Simulation summary

| Crystal | Symmetry | Case | Theory | Calculated band gap [eV] |
|---|---|---|---|---|
| Fe4Zn3 | I4/mmm | (001) surface, 10.0 Å film | WC | 0.0 |
| cesium aluminum telluride (CsAlTe₂) | C2/c | - | sX-LDA | 2.3 |
| CaMnFeSi2 | I-4m2 | - | HSE | 0.0 |
| Sn2S2SeTe | Pm | - | HSE06+D3(BJ) | 0.5 |